Computed values

## a Si dangling bond (backed by two Si and one O) near the interface of Al2O3/SiO2 on Si(001), 0.5 Å into the Si from interface 1, the upper (001) face of Si against SiO2, total charge 0, reaction: Si• + H2 → Si-H + H
r2SCAN results
remark: one path at one site in one model; the released atom ends up bonded, not free; the same calculation in HSE06 missed its lab check
initial-state energy relative to the isolated neutral dangling bond and gas-phase H2: 0.19 eV
E_TS relative to neutral DB + H2(g): 1.02 eV
E_FS − E(DB⁰) − E(H2, gas): 0.25 eV

## an N dangling bond (backed by two Si) near the interface of Si3N4 on GaN(1-100), 3.4 Å into the amorphous Si3N4 from interface 2, total charge 0, reaction: N• + H2 → N-H + H
HSE06 results
remark: one path at one site in one model; the released atom ends up bonded, not free; not checked against measurements
initial-state energy relative to the isolated neutral dangling bond and gas-phase H2: 0.53 eV